{"formula": "cubic CaCdSi", "sg": "F-43m", "xc": "r²SCAN", "ρ [g/cc]": 4.037, "average distance from each atom to its closest neighbor [Å]": 2.890, "unit-cell parameter a [Å]": 6.673, "average distance from the Cd site to its 4 nearest neighbors [Å]": 2.890}
{"formula": "orthorhombic AgCu2AsO4", "sg": "Pmn21", "xc": "GGA-PBEsol", "ρ [g/cc]": 6.312, "average distance from each atom to its closest neighbor [Å]": 1.856, "unit-cell parameter a [Å]": 6.651, "lattice parameter b [Å]": 5.090, "c-axis length [Å]": 5.811, "average distance from the O site to its 4 nearest neighbors [Å]": 2.090}
{"formula": "trigonal WRu5N3", "sg": "P3m1", "xc": "r²SCAN", "ρ [g/cc]": 12.02, "average distance from each atom to its closest neighbor [Å]": 2.123, "unit-cell parameter a [Å]": 2.805, "c-axis length [Å]": 14.82, "average distance from the Ru site to its 3 nearest neighbors [Å]": 2.142}
{"formula": "rhombohedral LaCu2Al", "sg": "R-3m", "xc": "r²SCAN", "ρ [g/cc]": 6.129, "average distance from each atom to its closest neighbor [Å]": 2.616, "unit-cell parameter a [Å]": 4.270, "c-axis length [Å]": 15.08, "average distance from the La site to its 14 nearest neighbors [Å]": 3.311}
{"formula": "rhombohedral Ca2Pd3Zn", "sg": "R-3m", "xc": "r²SCAN", "ρ [g/cc]": 6.900, "average distance from each atom to its closest neighbor [Å]": 2.749, "unit-cell parameter a [Å]": 5.602, "c-axis length [Å]": 12.35, "average distance from the Zn site to its 6 nearest neighbors [Å]": 2.617}
{"formula": "V3Ge2Sn", "sg": "Imm2", "xc": "r²SCAN", "remark": "doubtful", "ρ [g/cc]": 6.123, "average distance from each atom to its closest neighbor [Å]": 2.615, "unit-cell parameter a [Å]": 3.187, "lattice parameter b [Å]": 4.048, "c-axis length [Å]": 17.52, "average distance from the V site to its 4 nearest neighbors [Å]": 2.605}
{"formula": "InBi", "sg": "P63mc", "xc": "r²SCAN", "ρ [g/cc]": 6.965, "average distance from each atom to its closest neighbor [Å]": 2.924, "unit-cell parameter a [Å]": 4.769, "c-axis length [Å]": 7.840, "minimum nearest-neighbour distance for Bi [Å]": 2.924}
{"formula": "Hg4SSe2Te", "sg": "P3m1", "xc": "r²SCAN", "ρ [g/cc]": 7.722, "average distance from each atom to its closest neighbor [Å]": 2.659, "unit-cell parameter a [Å]": 4.393, "c-axis length [Å]": 14.41, "average distance from the Hg site to its 4 nearest neighbors [Å]": 2.697}
{"formula": "hexagonal KHgBiF6", "sg": "P-6", "xc": "GGA-PBEsol", "ρ [g/cc]": 7.387, "average distance from each atom to its closest neighbor [Å]": 2.408, "unit-cell parameter a [Å]": 6.431, "c-axis length [Å]": 3.531, "average distance from the K site to its 6 nearest neighbors [Å]": 2.693}
{"formula": "orthorhombic ZrAg5", "sg": "Cmmm", "xc": "r²SCAN", "ρ [g/cc]": 9.586, "average distance from each atom to its closest neighbor [Å]": 2.882, "unit-cell parameter a [Å]": 4.344, "lattice parameter b [Å]": 12.33, "c-axis length [Å]": 4.078, "average distance from the Ag site to its 12 nearest neighbors [Å]": 2.953}
{"formula": "AgCoSe2", "sg": "I-42d", "xc": "r²SCAN", "ρ [g/cc]": 5.892, "average distance from each atom to its closest neighbor [Å]": 2.396, "unit-cell parameter a [Å]": 5.841, "c-axis length [Å]": 10.73, "average distance from the Co site to its 4 nearest neighbors [Å]": 2.320}
{"formula": "hexagonal TaSi", "sg": "P-6m2", "xc": "r²SCAN", "ρ [g/cc]": 10.92, "average distance from each atom to its closest neighbor [Å]": 2.652, "unit-cell parameter a [Å]": 3.036, "c-axis length [Å]": 3.981, "average distance from the Si site to its 6 nearest neighbors [Å]": 2.652}
{"formula": "hexagonal ZrAuCd4", "sg": "P6/mmm", "xc": "r²SCAN", "ρ [g/cc]": 10.03, "average distance from each atom to its closest neighbor [Å]": 2.868, "unit-cell parameter a [Å]": 4.783, "c-axis length [Å]": 6.165, "average distance from the Cd site to its 3 nearest neighbors [Å]": 2.761}
{"formula": "monoclinic BaSr3Zn4In4", "sg": "Pm", "xc": "r²SCAN", "ρ [g/cc]": 5.670, "average distance from each atom to its closest neighbor [Å]": 2.973, "unit-cell parameter a [Å]": 8.068, "lattice parameter b [Å]": 4.861, "c-axis length [Å]": 8.374, "interaxial angle β in the conventional cell [degrees]": 91.46}
{"formula": "orthorhombic YSn", "sg": "Cmcm", "xc": "r²SCAN", "ρ [g/cc]": 6.259, "average distance from each atom to its closest neighbor [Å]": 3.063, "unit-cell parameter a [Å]": 4.500, "lattice parameter b [Å]": 11.42, "c-axis length [Å]": 4.286, "average distance from the Sn site to its 2 nearest neighbors [Å]": 3.018}
{"formula": "rhombohedral KH", "sg": "R3m", "experimental value": "KH (Fm-3m): density = 1.43 g/cm³ (298 K)", "xc": "r²SCAN", "ρ [g/cc]": 1.480, "average distance from each atom to its closest neighbor [Å]": 2.814, "unit-cell parameter a [Å]": 3.902, "c-axis length [Å]": 20.48, "average distance from the K site to its 6 nearest neighbors [Å]": 2.826}